First-principles data

Task: estimate the GGA-PBEsol result for ordered Ge₀.₅Sn₀.₅S₀.₇₅Se₀.₂₅ (space group R3m) (under +2.25% shear between [1-100] and [0001]).
Answer: energy relative to the unstrained cell 1.258 meV/atom and shear stress 0.877 GPa

Task: estimate the DFT-LDA result for ZnMoN2 (space group P63/mmc) (-0.5% biaxial strain in the (0001) plane).
Answer: energy relative to the unstrained cell 1.030 meV/atom and mean in-plane stress, positive in tension -3.495 GPa